Computed values

According to HSE06+BSE, Cs2LiAgBr4 (P4mm, No. 99) has an EB of the lowest-lying direct exciton of 0.855 eV, a photon energy of the first optically allowed exciton resonance of 3.316 eV, a strong optical absorption onset E_onset at 10 μm⁻¹ of 3.174 eV, a R at 589 nm of 9.903 % and a refractive index at 589 nm of 1.918.
According to HSE06+BSE, Mg4TeS3O16 (P-43m, No. 215) has an EB of the lowest-lying direct exciton of 3.724 eV and a photon energy of the first optically allowed exciton resonance of 3.090 eV.
At the HSE06+BSE level, a two-dimensional (2D) nanosheet of mercuric bromide (P-3m1, No. 164) (thickness of 2 layers) shows an EB of the lowest-lying direct exciton of 0.693 eV and a photon energy of the first optically allowed exciton resonance of 2.660 eV.
According to HSE06+BSE, AlSiO3 (P-31m, No. 162) has an EB of the lowest-lying direct exciton of 1.284 eV, a photon energy of the first optically allowed exciton resonance of 5.782 eV and an index of refraction n at a wavelength of 589 nm accounting for electron-hole attraction of 1.849.
According to HSE06+BSE, Fr2NiH3F (Fmm2, No. 42) has an EB of the lowest-lying direct exciton of 2.990 eV and a photon energy of the first optically allowed exciton resonance of 2.150 eV.
According to HSE06+BSE, a (010)-oriented IrAsTe surface (Pca21, No. 29) (6.2 Å thick film) has an EB of the lowest-lying direct exciton of 0.385 eV and a photon energy of the first optically allowed exciton resonance of 1.145 eV.
At the HSE06+BSE level, a (100) film of Rb2AuCuTe2 (about 8 Å thick (on the ordered crystal's own axes), with Cs for the outermost Rb) shows an EB of the lowest-lying direct exciton of 0.880 eV and a photon energy of the first optically allowed exciton resonance of 1.266 eV.
According to HSE06+BSE, Sr2SiF8 (C2/m, No. 12) has an EB of the lowest-lying direct exciton of 1.377 eV, a photon energy of the first optically allowed exciton resonance of 7.483 eV and an index of refraction n at a wavelength of 589 nm accounting for electron-hole attraction of 1.468.
At the HSE06+BSE level, a two-dimensional (2D) nanosheet of silicon phosphide (R3m, No. 160) (1-layer-thick film) shows an EB of the lowest-lying direct exciton of 0.558 eV and a photon energy of the first optically allowed exciton resonance of 2.397 eV.
According to HSE06+BSE, a two-dimensional (2D) nanosheet of TiPtSe4 (C2/m, No. 12) (1-layer-thick film) has an EB of the lowest-lying direct exciton of 0.511 eV and a photon energy of the first optically allowed exciton resonance of 0.892 eV.
According to HSE06+BSE, a two-dimensional (2D) nanosheet of Ge2SnF8 (C2/m, No. 12) (1-layer-thick film) has an EB of the lowest-lying direct exciton of 2.180 eV and a photon energy of the first optically allowed exciton resonance of 3.271 eV.
At the HSE06+BSE level, a two-dimensional (2D) nanosheet of TeAsCl (P3m1, No. 156) (thickness of 2 layers) shows an EB of the lowest-lying direct exciton of 0.301 eV and a photon energy of the first optically allowed exciton resonance of 0.888 eV.
At the HSE06+BSE level, KNa2YBr6 (R3, No. 146) shows an EB of the lowest-lying direct exciton of 1.736 eV, a photon energy of the first optically allowed exciton resonance of 4.333 eV and an index of refraction n at a wavelength of 589 nm accounting for electron-hole attraction of 1.887.
At the HSE06+BSE level, KLiSeO4 (Imm2, No. 44) shows an EB of the lowest-lying direct exciton of 2.483 eV and an index of refraction n at a wavelength of 589 nm accounting for electron-hole attraction of 1.584.
At the HSE06+BSE level, a two-dimensional (2D) nanosheet of NaAlP2Se6 (C2, No. 5) (1-layer-thick film) shows an EB of the lowest-lying direct exciton of 0.727 eV and a photon energy of the first optically allowed exciton resonance of 2.756 eV.
According to HSE06+BSE, a (101)-oriented ordered Li2S0.5Se0.5 surface (P4/mmm, No. 123) (6.7 Å thick film) has an EB of the lowest-lying direct exciton of 1.136 eV and a photon energy of the first optically allowed exciton resonance of 2.961 eV.